Simulation summary

Crystal & Space group & Theory & Average volume per atom [Å³ per atom] \\
\hline
LuAgSe2 & R-3m & r2SCAN & 23.4 \\